Simulation summary

With r2SCAN on HSE06 geometries, we obtain for the gallium-lithium pair (Ga$_{Al}$–Li$_{Al}$) in w-aluminum nitride (charge +1, spin 3/2, about Cs symmetry, nucleus: Al with 4 N at 1.87 to 1.89 Å, 3.81 Å from the atom with the most spin, mean of 2 alike) (remark: the isotropic part lacks core polarization) an isotropic hyperfine parameter a for ²⁷Al of -8.56 MHz and an axial part b of the aluminum-27 hyperfine interaction (A∥ = A$_{iso}$ + 2b) of 0.35 MHz. With HSE, we obtain for the nitrogen-nitrogen pair (N$_{O}$–N$_{O}$) in theta-aluminum oxide (charge +1, spin 1/2, on the O site with 3 Al at a mean 1.79 Å and the O site with 3 Al at a mean 1.79 Å, about C2h symmetry, nucleus: Al with 3 O at 1.73 to 1.76 Å and 1 N at 1.99 Å, 1.99 Å from the atom with the most spin, mean of 4 alike) (remark: this charge is never the stable one; the isotropic part lacks core polarization) an isotropic hyperfine parameter a for ²⁷Al of 46.8 MHz and an axial part b of the aluminum-27 hyperfine interaction (A∥ = A$_{iso}$ + 2b) of 7.46 MHz.